{"compound": "(001)-oriented Ir2NbRh surface", "space_group": "P4/mmm", "system": "terminated by NbRh over 2 Ir", "method": "r2SCAN", "work function [eV]": 4.65}
{"compound": "(101)-oriented Ge2Ir2La surface", "space_group": "P4/nmm", "system": "terminated by 2 La over IrGe", "method": "r2SCAN", "work function [eV]": 2.25}
{"compound": "(11-21)-oriented AlPtZr surface", "space_group": "P-62m", "system": "terminated by 2 Pt over 2 Zr", "method": "r2SCAN", "work function [eV]": 4.14}
{"compound": "(011)-oriented ordered Ta0.2Nb0.8C surface", "space_group": "Immm", "system": "terminated by a half-occupied layer of Nb over C and Ta", "method": "r2SCAN", "work function [eV]": 3.07}
{"compound": "FeNiP6", "space_group": "C2/m", "system": "(110) surface, ending in half a plane of P over 2 P", "method": "r2SCAN", "work function [eV]": 5.00}
{"compound": "(131)-oriented Ge3NiY surface", "space_group": "Cmmm", "system": "terminated by NiGe3 over 2 Y", "method": "r2SCAN", "work function [eV]": 4.05}
{"compound": "(01-12)-oriented C2HfTi2 surface", "space_group": "R-3m", "system": "terminated by Ti over C", "method": "r2SCAN", "work function [eV]": 2.79}
{"compound": "(001)-oriented B2Co2Y surface", "space_group": "I4/mmm", "system": "terminated by B over 2 Co", "method": "r2SCAN", "work function [eV]": 5.46}